First-principles data

compound; space group; method; formation energy [eV per atom]
tetragonal LiBS2; I-42d; DFT-r2SCAN; -0.92
monoclinic Hg3SiF6; C2/m; rev-vdW-DF2; -2.15